Formula  Case  Theory  Remark  avg. phonon-defect scattering rate (ΔM only, f = 2 THz) [ns⁻¹]  avg. phonon-defect scattering rate (ΔM only, f = 3 THz) [ns⁻¹]  avg. phonon-defect scattering rate (ΔM only, f = 4 THz) [ns⁻¹]  avg. phonon-defect scattering rate (ΔM only, f = 6 THz) [ns⁻¹]  avg. phonon-defect scattering rate (ΔM only, f = 8 THz) [ns⁻¹]  avg. phonon-defect scattering rate (ΔM only, f = 12 THz) [ns⁻¹]
4H-SiC  Au_Si, 4H polytype, hexagonal (h) Si site, neutral, 3 unpaired electrons, 1e20 defects/cm³  r²SCAN + T-matrix and Boltzmann transport  this method missed its lab check; leaves out scattering by the defect's spin or reorientation  4.3  56  790  130  62  68